{"compound": "B at the coincidence boundary between Ru (0001) and WC-prototype TaN (0001) terminated by N", "system": "Γ = 1/1.01 atoms/nm², 16:13 interface supercell, twisted by 13.9°, TaN lattice strained 2.2% and 2.2%", "method": "r²SCAN", "remark": "not checked against measurements; an idealized interface, with no sites tried inside the TaN; the fracture surfaces are metastable", "free-surface segregation energy from an interstitial site in bulk Ru (negative if bound), solute on the TaN fracture surface [eV]": -2.37}
{"compound": "hcp-Ru STGB (202̄1)[12̄10] with O solute", "system": "one impurity atom per 0.72 nm²", "method": "r²SCAN", "remark": "not checked against measurements; the host has moments that may be an artifact", "free-surface segregation energy from an interstitial site in bulk Ru (negative if bound), solute left where the cleavage finds it [eV]": -4.11}